First-principles data

Within PBEsol ΔSCF on r2SCAN geometries, P_Si–V_O in zircon-type HfSiO₄ (charge +1, atom: Hf with 7 O at 2.04 to 2.25 Å, 2.2 Å from the defect) (remark: such values missed their lab check, which had only other elements; the frozen core may make Hf's shifts 10 to 20% too large) is found to have a core-level Hf 4f binding-energy shift (relative to the perfect crystal) of 0.45 eV.

Within r2SCAN+rVV10, the band of the rock of CH3 bonded to C (mixed with the C-C stretch of CH3 bonded to C; the 3rd highest in wavenumber of 5 such; 6 modes per cell) at the reacting site after the step O-H* + Hf(OiPr)4 → O-Hf(OiPr)3* + iPrOH on SiO₂(101) (α-cristobalite, 4.9 single silanols/nm²) (1.6 nm² cell) (remark: such values missed their lab check in r2SCAN+rVV10; the product may have lower forms) is found to have a harmonic wavenumber (intensity-weighted mean) of 930 cm-1 and a harmonic wavenumber with D in place of H of 713 cm-1.

Within r2SCAN meta-GGA, diffusion of Si along the Ru(0001)–TiN(111) coincidence boundary, TiN being Ti-terminated (matched at 16:13 surface cells, rotated by 13.9°, TiN strained by 0.3% and 0.3%) (remark: this method missed its lab check; an idealized interface) is found to have a segregation energy from its most stable site in bulk Ru (negative if bound) of -0.61 eV.

Within r2SCAN+rVV10, the band of the wag of SiH2 bonded to two O (one mode per cell) at the reacting site after the step O-SiH2(NHtBu)* + H2O → O-SiH2(OH)* + tBuNH2 (earlier: SiH2(NHtBu)2 binds at O-H and loses NHtBu as tBuNH2) on amorphous InGaZnO₄ surface carrying 6.9 × 10¹⁴ OH/cm² (1.2 nm² cell) (remark: one small patch, and a learned potential made the glass; the product may have lower forms) is found to have a share of the named motion in the band of 65 %.

Within r2SCAN meta-GGA, a Zn atom (bonded to 4 O; 3.80 Å from the defect) at interstitial H (charge -1; as H on metal; nearest metals Zn at 1.6 Å, Zn at 1.9 Å, In at 2.2 Å, Zn at 3.0 Å and In at 3.4 Å) in indium zinc oxide (amorphous, 1 In per 2 Zn) (remark: not checked against measurements; a learned potential made the glass; usually not the lowest form at this charge; without the cell's charged background, about 0.2 eV higher per unit of positive charge; with the core hole its sign may differ) is found to have an initial-state Zn 1s binding-energy shift (relative to its element's mean in the defect-free film) of 0.57 eV and an initial-state Zn 1s binding-energy shift (relative to the same atom without the defect) of -0.06 eV.

Within PBEsol on HSE06 geometries, As_Ge–V_Ge in diamond-cubic Ge (at the measured lattice, charge -2, spin 1/2, about Cs symmetry, nucleus: Ge with 4 Ge at 2.46 to 2.51 Å, 4.45 Å from the atom with the most spin, mean of 2 alike) (remark: probably depends on the cell's size; sensitive to the k-mesh; the isotropic part lacks core polarization) is found to have an isotropic ⁷³Ge hyperfine coupling a of -5.53 MHz and an axial ⁷³Ge hyperfine coupling b (A∥ = a + 2b) of -0.79 MHz.

Within DFT-LDA, a parallel WSi₂N₄ bilayer with the top layer sliding from AbBcBbA BcCaCcB to AbBcBbA CaAbAaC stacking (under a vertical pressure of 2 GPa, sites lettered from the bottom, anions in capitals) (remark: not checked against measurements) is found to have a lattice constant (fixed at the lone layer's) of 2.885 Å, a change in the electrostatic potential step (vacuum above minus below) of -443.1 mV, a switchable 2D polarization (half the magnitude of the change in the vertical dipole per area) of 1.961 pC/m, a sliding barrier of 18.40 meV per unit cell, a sliding barrier per area of 2.553 meV/Å² and a peak interlayer shear stress of 768 MPa.

Within r2SCAN+rVV10, the ligand transfer F* + AlCl(CH3)2 → Cl* + AlF(CH3)2, which hands Cl to the added Al atom (originally bonded to 5 F; already with 1 Cl in place of as many F) on α-AlF3(01-12) with one added AlF3 unit (1.92 nm² cell) is found to have a zero-point correction to the adsorption energy before reaction of 0.02 eV and a zero-point correction to the reaction energy (from the separated reactants to the separated products) of -0.01 eV.

the reaction Al(hfac)(CH3)* → Al(CH3)* + hfac* on Al/Cu-terminated η2-CuAl(001) (axes b < c < a) (hfac: hexafluoroacetylacetonate) was studied in harmonic transition-state theory on r2SCAN+rVV10//rev-vdW-DF2 (remark: the same calculation in rev-vdW-DF2 missed its lab check on barriers; a lower path, on which other bonds change too, may exist), where its log10 of the forward rate constant in s⁻¹ (200 °C) equals -9.2, its log10 of the forward rate constant in s⁻¹ (300 °C) equals -5.2, its log10 of the forward rate constant in s⁻¹ (400 °C) equals -2.4 and its log10 of the backward rate constant in s⁻¹ (300 °C, per site at unit coverages) equals 7.2.

a short-circuited metal-insulator-metal stack (metal: Pt(111), insulator: wurtzite Al₀.₆₇Sc₀.₃₃N(0001)) (8 cation planes thick, ordered alloy with zigzag chains of the rarer cation, fcc Pt strained to fit the film, abrupt single-domain model, polarized from bottom to top, with one added H atom in the bottom electrode, one per 55 Å², neutral cell) was studied in spin-polarized r2SCAN+rVV10 on geometries relaxed without spin (remark: not checked against measurements), where its formation energy of the added H (relative to H2 at 0 K, uncorrected) equals 0.26 eV.

Vacancy-mediated migration of Be in HfN in Fm3̄m, No. 225 (on Hf's site, paired with a vacancy of Hf, rich limits set by the pure elements or spontaneous vacancies, ignoring other compounds) was studied in optB86b-vdW on r2SCAN geometries (remark: the same calculation in r2SCAN missed its lab check; diffusion in real samples may be far faster), where its activation energy of diffusion with equilibrium vacancies (Hf-rich) equals 4.84 eV and its activation energy of diffusion with equilibrium vacancies (N-rich) equals 3.18 eV.

the reaction Ru(EtCp)2* → Ru(cyclo[C(CHCH3)CHCHCHCH])(EtCp)* + H* on Ru(0001) precovered with 7.5 CO per nm² (1.59 nm² cell) was studied in harmonic transition-state theory on RPBE//rev-vdW-DF2 (remark: may be too fast, as any rise to the separated fragments isn't counted; the reactant is unbound in this method, so this means little), where its log10 of the forward rate constant in s⁻¹ (200 °C) equals 4.7, its log10 of the forward rate constant in s⁻¹ (300 °C) equals 6.1 and its log10 of the forward rate constant in s⁻¹ (400 °C) equals 7.2.

the dissociation of adsorbed H₂ into 2 adsorbed H on Si-terminated TaSi₂(101̄2) precovered with Cl at 5.2 atoms/nm² (1.53 nm² cell) was studied in optB88-vdW//rev-vdW-DF2 (remark: not checked against measurements), where its reaction energy (each species adsorbed separately) equals -0.46 eV.

Within HSE06 hybrid DFT, the point defect Re_Zr in ordered Hf₀.₅Zr₀.₅O₂ in Cmmm, No. 65 is found to have a distance from the Re atom to its nearest neighbour, O (charge 0) of 2.04 Å, a displacement of the Re atom from the lattice site (charge 0) of 0.00 Å, a distance from the Re atom to its nearest neighbour, O (charge -1) of 2.06 Å, a displacement of the Re atom from the lattice site (charge -1) of 0.00 Å, a distance from the Re atom to its nearest neighbour, O (charge -2) of 2.07 Å and a displacement of the Re atom from the lattice site (charge -2) of 0.18 Å.

The point defect F_O in θ-Al₂O₃ in C2/m, No. 12 (on the O site with 3 Al neighbours at a mean 1.79 Å, net spin 0 μB at charge +1 and 1 μB at charge 0, in a metastable form at charge +1) was studied in HISS + one-dimensional multiphonon theory with HSE06 coupling (remark: one charge is never the lowest (negative U); from an extrapolated curve; other routes probably dominate; such values missed their lab check badly, and real capture can be far faster), where its direct multiphonon capture cross-section at 300 K (electron capture at charge +1) equals 2.4e-16 cm².

Within HSE06 on r2SCAN geometries, an In atom (bonded to 5 O; 3.76 Å from the defect) at an O vacancy (charge 0; the missing O was bonded to 4 In; nearest metals In at 1.9 Å, In at 2.3 Å, In at 2.5 Å, In at 2.7 Å and Zn at 3.1 Å) in indium zinc oxide (amorphous, 5 In per 1 Zn) (remark: such values missed their lab check, which had only other elements; a learned potential made the glass; it may ionize in a larger cell) is found to have a quadrupole coupling C_Q of ¹¹⁵In of -124 MHz.